Computed values

Mg substituting for Cu at the (211) twin boundary in θ-CuAl2, 1.36 solute atoms per nm² by r2SCAN meta-GGA (remark: not checked against measurements; may include another fault beside the boundary; a lower, rearranged form isn't counted) => energy of segregation from the same kind of site in bulk CuAl2 to the most stable site (negative if bound) -0.71 eV
Si2H6 adsorbate on a bare m-HfO2(001) slab, not dissociated, surface concentration 0.95E14 cm-2 by r2SCAN+rVV10 (remark: the surface is metastable, as it has a lower form; at best metastable, as a reacted form is lower in r2SCAN+rVV10; a bond of the surface opens; some Bader basins are ill defined) => net atoms-in-molecules (Bader) charge on the adsorbate 0.24 e
gas-phase reaction Ru(cyclo[CHCHCHCHN])(EtCp) + C6H5OH → Ru(OC6H5)(cyclo[CHCHCHCHN]) + EtCpH, second reactant: a molecular model of a phenolic hydroxyl; surface modeled: an oxidised carbon mask, or a resist; EtCpH: 1-ethylcyclopentadiene by r2SCAN-D4//ωB97X-D3(BJ) (remark: not checked against measurements; the saddle lies below the separated products; part of the path wasn't followed, so the barrier may be higher) => 298 K activation enthalpy for the singlet channel measured from the separated-reactant asymptote 151.3 kJ mol⁻¹
A-La2O3, point defect Ga(La) by HSE06 hybrid DFT => nearest-neighbour Ga–O distance, charge state -2 2.14 Å, Δr(Ga) from the lattice site, q = -2 0.42 Å
MoO2Br2* → MoOBr2* + O* on Mo(110) precovered with 10.7 NH/nm², surface cell area 1.12 nm² by rev-vdW-DF2 (remark: this method missed its lab check on clean surfaces' barriers; the layer rearranges into a higher form than its reference, and a lower one may exist; the barrier may be far too high, as the path may not begin at the reactant's lowest pose) => activation energy (Ea) relative to the adsorbed reactant state 1.20 eV
amorphous phase of In-Ga-Zn-O with 5:1:6 cation stoichiometry, In atom (bonded to 5 O at 2.06 to 2.65 Å), melt-quench model no. 5, without defects by r2SCAN with semicore states (remark: such values missed their lab check, which had only other elements; a learned potential made the glass) => ¹¹⁵In quadrupole coupling C_Q (eQV_zz/h) 320 MHz
a free-standing (101) film of 6 cation layers cut from tetragonal (P42/nmc) Hf0.5Zr0.5O2, indexed on a 3.6 × 3.6 × 5.2 Å cell, Hf and Zr in alternate planes, bare, doped with 1 Ce for Hf per 45 Å² cell, dopants in the outermost cation layer by one-shot HSE06 on r2SCAN+rVV10 orbitals and geometries (remark: the same calculation in r2SCAN+rVV10 missed its lab check) => Ce segregation energy from the middle of the slab, negative values favourable -1.011 eV per Ce
Ge_2Si≡Ge• centre near the interface of SiO2 on relaxed Si0.25Ge0.75(001), 0.5 Å into the Si0.25Ge0.75 from interface 2, total charge -1, reaction: Ge-H + H in a bond of the channel → bare Ge + H2 by r2SCAN + harmonic transition-state theory (remark: one path at one site in one model; the bonds that change differ from those named; the products have a lower arrangement; only H's modes are counted, with one too many at the saddle; no tunnelling; the same calculation in HSE06 missed its lab check) => reverse-rate isotope ratio, H over D, at T = 125 °C 1.6, reverse-rate isotope ratio, H over D, at T = 400 °C 1.4
Sb4/Pt(111), minimum-energy piled-up or vertical arrangement by r2SCAN+rVV10 (remark: the program warned about an electronic state) => shortest intracluster Sb–Sb distance 2.76 Å, min. distance to a surface platinum atom 2.54 Å, cluster net charge from Bader analysis 1.81 e, net Hirshfeld spin moment of the cluster 0.0 Bohr magnetons, metal–support adhesion energy of the whole cluster, with the free cluster held in its adsorbed shape (positive if bound) 10.28 eV
orthorhombic (Pca2_1) ZrO2(001) ferroelectric capacitor with W(110) electrodes at zero bias, 8 cation planes thick, bcc W strained to fit the film, abrupt single-domain model, polarization counted from cubic fluorite, with 1/2 O added for each outermost cation at its top interface, at the bottom electrode by PBEsol with a finer k-mesh on r2SCAN+rVV10 geometries (remark: the same calculation in r2SCAN+rVV10 missed its lab check; includes any change in the interface's bonding) => ferroelectric modulation of the electron barrier height (polarisation away from minus towards the electrode) -0.36 eV
SiC [F-43m], P on Si's site at the C core of the Lomer edge dislocation, Burgers vector 1/2⟨110⟩, line along ⟨110⟩, glide plane (001), core structure: 5/7 ring, one defect per 12.3 Å of line by HSE06 on r2SCAN geometries (remark: not checked against measurements; the crystal between the cell's cores is strongly sheared) => most stable charge state at the dislocation core with the Fermi level at mid-gap 1 e, most stable charge state in the bulk with the Fermi level at mid-gap 1 e
IrCl(CO)3···CH3 pre-reaction complex for gas-phase abstraction leading to Ir(CO)3 + CH3Cl, doublet spin state by ωB97X-D3(BJ) => r_Ir–Cl (bond cleaved in the reaction) 2.35 Å, Ir-Cl MBO (bond broken on reaction) 0.73, d(C–Cl) for the bond formed by the reaction 3.26 Å, MBO of the C–Cl bond that forms in the reaction 0.00
rutile (O2Ti), point defect Co(Ti), spin state with total moment 4 μB for defect charge -1 and 3 μB for defect charge -2 by HISS + one-dimensional multiphonon theory with HSE06 coupling (remark: the spin is unsure; depends on the cell's size; the host also self-traps holes; other routes probably dominate; depends on where the coupling is taken; such values missed their lab check badly, and real capture can be far faster) => hole trapping cross-section at room temperature, direct multiphonon mechanism, trap charge -2 before capture 8.9e-20 cm²
baddeleyite (O2Zr), (Y(Zr) + N(O)) complex, lowest-energy configuration for each charge state by r2SCAN meta-GGA (remark: its two charges lie on unlike sites or axes; not checked against measurements) => (3+/4+) thermodynamic transition level above the valence band edge 0.20 eV, linear pressure coefficient of ε(+4/+3) − E_VBM -26 meV/GPa, ∂(E_CBM − ε(+4/+3))/∂P 27 meV/GPa
clean MgO(100) surface, ordered monolayer of the sulfonic acid C6H6O3S (R-SO3H → RSO3* + H*, R = phenyl, H* on a surface anion), 2-molecule cell, 4.55 molecules/nm² by rev-vdW-DF2 (remark: this kind of calculation missed its lab check) => monolayer thickness (top atom of the uncoated surface to top atom of the molecules, excluding H) 7.0 Å
zinc on the aluminum site near the interface of a-Al2O3 on a-In3GaZn2O8, a-Al2O3 side, 1.2 Å from interface 2, site with 4 O nearest neighbors by HSE06 hybrid DFT (remark: one site in one model) => net spin moment, q = +1 0.00 Bohr magnetons, distance from the Zn atom to its nearest bonded neighbor, O, in the +1 charge state 1.881 Å, IAO-based partial atomic charge on Zn at total charge +1 1.53 e
Ge–Si bond oxidation by aqueous H2O2/NH3 in the GeH(SiH3)2-SiH3 cluster model of SiGe, 3 extra waters included explicitly, relative to the preassociated etchant at 1 M, multistep oxidation path by ωB97M-V/C-PCM//B3LYP-D4 (remark: this method missed its lab check; the change with temperature is unreliable; ωB97M-V's barriers for Ge and SiGe are far above those from measured etch rates) => log₁₀(k_TST/s⁻¹) per bond (80 °C, [preassociated etchant] = 1 M) -1.0
a-SiO2, 1.4 free OH per square nanometre, reaction Si* + CF3COOH(g) → Si(CF3COO)* + H* (on O) at a top Si atom (originally bonded to 4 O), 1.45 nm² surface cell by RPBE//r2SCAN+rVV10 (remark: not checked against measurements; a state may be metastable; one patch of a glass that a learned potential made; the site is in a strained three-membered ring; the surface is metastable, as it has a lower form) => ligand-uptake reaction energy -0.74 eV
a-InGaZnO4 (cooling rate 270 K/ps), O atom (bonded to 1 In, 1 Ga and 2 Zn; 3.09 Å from the defect) at an O vacancy holding one H (charge -1; as H on metal; the missing O was bonded to 1 In, 1 Ga and 2 Zn; nearest metals Ga at 1.7 Å, Zn at 1.9 Å, In at 2.1 Å, Zn at 2.2 Å and Zn at 3.4 Å) by r2SCAN meta-GGA (remark: not checked against measurements; a learned potential made the glass; metals trap two of the electrons, and in HSE06 such forms are almost never as stable as charge +1; without the cell's charged background, about 0.2 eV higher per unit of positive charge; with the core hole its sign may differ) => initial-state O 1s core-level shift (CLS) from the mean O binding energy in the defect-free film 0.05 eV, initial-state O 1s core-level shift (CLS) from the same atom's binding energy in the pristine structure 0.02 eV
reaction [Pt(OH)4(H2O)2] + NO3⁻ + H⁺ ⇌ [Pt(NO3)(OH)3(H2O)2] + H2O in aqueous solution, ligand, in any protonation state: nitrate by PBE0-D3(BJ)/SMD//B3LYP-D4 with no outer waters and a literature proton hydration energy (remark: not checked against measurements, and ωB97M-V/SMD's mean absolute error on binding constants is 9.3 log units) => log Keq at 25 °C 5.3
Si0.5Ge0.5(100), with OH on each dimer's Si and H on its Ge, on alternate sides of the row, recoil ejection of GeH from the surface, kick along the outward normal to the group GeH as a whole, which has 2 Ge-Ge and 1 Ge-Si bonds to the surface and whose Ge lies 2.09 Å below the highest atom, 1.22 nm² cell at 0 K, one trajectory after a recoil of 8.068 eV, the departing fragment being the kicked atoms with any ligands that hung on them, less any that have broken away by r2SCAN molecular dynamics => rise of the departing fragment at 11.8 fs 0.53 Å, rise of the departing fragment at 23.8 fs 1.02 Å, rise of the departing fragment at 38.8 fs 1.52 Å, rise of the departing fragment at 57.61 fs 2.02 Å, rise of the departing fragment at 81.94 fs 2.52 Å, rise of the departing fragment at 108.11 fs 3.01 Å
amorphous In-Ga-Zn oxide (In:Ga:Zn = 2:3:1), O atom (bonded to 1 In and 2 Ga; 2.84 Å from the defect) (the higher in coupling of 2 such) at an O vacancy holding two H (charge 0; as two H on metals; the missing O was bonded to 1 In and 2 Ga; nearest metals Ga at 1.8 Å, In at 2.2 Å, Ga at 2.4 Å, Ga at 3.4 Å and Ga at 3.8 Å) by r2SCAN meta-GGA (remark: such values missed their lab check; a learned potential made the glass) => ¹⁷O quadrupolar coupling constant C_Q 5.42 MHz, ηQ 0.63
Al3Ti [I4/mmm], free-standing 1.13 nm thick (101) film, D022 structure, 13 atomic layers, both faces Al-terminated and cut 0.87 Å above the next Al layer by PBEsol on rescaled r2SCAN geometries (remark: not checked against measurements) => per-atom excess energy E_exc vs. bulk (0 K, extra atoms vs. Al metal) 0.292 eV/atom, E_excess/A_nominal at 0 K (surplus atoms vs. metallic Al) 1.70 J m⁻²
homogeneous gas reaction MoOCl3 + N2H4 → Mo(NH2NH)(OH)Cl3 (addition route) by ωB97M-V//ωB97X-D3(BJ) => Eckart κ(T) for the highest transition state at T = 100 °C 11, Eckart κ(T) for the highest transition state at T = 200 °C 3.8, Eckart κ(T) for the highest transition state at T = 300 °C 2.4, Eckart κ(T) for the highest transition state at T = 400 °C 1.9
single interstitial La atom in a-Ta2N, relaxed from the largest voids, site-averaged by RPBE on r2SCAN geometries (remark: the same calculation in r2SCAN missed its lab check; a learned potential made the glass; other atoms move most in some hops; single hops understate the barrier to diffusion) => minimum migration energy for one hop 1.87 eV
Ir(111) surface with a (2×2) overlayer of O in fcc hollows at 0.25 ML coverage, band of the Ir-H stretch of IrH bonded to 9 Ir (one mode per cell) at the reacting site after the step Pt(MeCp)Me3 → C9H15Pt* + H* (Pt(MeCp)Me3 dissociates at a C-H bond of the ring's methyl), cell area 1.0 nm² by rev-vdW-DF2 (remark: the product may have lower forms) => average length of the bonds undergoing the stretching vibration 1.608 Å
ceria (CeO2) [Fm-3m, No. 225], point defect Ag(i) by DD-RSH-CAM (remark: this charge state isn't settled) => nearest-neighbour Ag–O distance, charge state +3 2.01 Å, nearest-neighbour Ag–O distance, charge state +2 2.15 Å, nearest-neighbour Ag–O distance, charge state +1 2.41 Å, nearest-neighbour Ag–O distance, charge state 0 2.42 Å, nearest-neighbour Ag–O distance, charge state -1 2.43 Å
H3PO4 cleavage of the Si-O bond in Si(CF3)(OH)2-OSiH3, a cluster model of a low-k film or silane monolayer, in aqueous solution, 3 added explicit waters, c(etchant) = 1 mol/L, along the associative path by PBE0-D3(BJ)/SMD//B3LYP-D4 (remark: this method missed its lab check; the change with temperature is unreliable) => log₁₀(k_TST/s⁻¹) per bond (80 °C, [etchant] = 1 M) 3.5, log₁₀(k_TST/s⁻¹) per bond (160 °C, [etchant] = 1 M) 3.1
3C-GaP, (v(P) + Si(Ga)) complex, charge +1, spin 1/2, about Cs symmetry, nucleus: P with 1 Si at 2.29 Å and 3 Ga at 2.39 Å, 2.29 Å from the atom with the most spin, mean of 2 alike by r2SCAN on HSE06 geometries (remark: this charge is never the stable one) => Voronoi atomic spin population ρ 0.047 electrons
Ti(NMe2)4 adsorbed on bare β-Si3N4(0001), not dissociated, surface concentration 0.67E14 cm-2 by HSE06-D3//r2SCAN+rVV10 (remark: not checked against measurements; the surface is metastable, as it has a lower form; at best metastable, as a reacted form is lower in r2SCAN+rVV10) => ΔE_ads (negative means binding) -6.16 eV
LaF3(0001) surface, ligand transfer F* + Al(C2H5)3 → C2H5* + AlF(C2H5)2, which hands C2H5 to a top La atom (originally bonded to 9 F), 1.33 nm² surface cell by transition-state theory on ωB97M-V//r2SCAN+rVV10 (remark: r2SCAN+rVV10 missed its lab check on barriers; a higher saddle may lie on the way; a lower path may exist; the products lie above the transition state) => log10 of the rate constant (s⁻¹) from the adsorbed state at 150 °C -6.5, log10 of the rate constant (s⁻¹) from the adsorbed state at 250 °C -2.9, log10 of the rate constant (s⁻¹) from the adsorbed state at 350 °C -0.4
amorphous phase of In-Ga-Zn-O with 2:1:2 cation stoichiometry, O atom (bonded to 2 In and 2 Zn; 3.07 Å from the defect) at an O vacancy holding one H (charge -1; as H on metal; the missing O was bonded to 1 Ga and 3 Zn; nearest metals Zn at 1.7 Å, Ga at 2.1 Å, Zn at 2.5 Å, Zn at 2.8 Å and In at 2.8 Å) by r2SCAN meta-GGA (remark: such values missed their lab check; a learned potential made the glass; it may ionize in a larger cell; metals trap two of the electrons, and in HSE06 such forms are almost never as stable as charge +1) => ¹⁷O quadrupolar coupling constant C_Q 3.69 MHz, ηQ 0.57